Lu3Se4 (C2/m) was studied in r2SCAN+rVV10, where its bulk modulus K equals 58 GPa.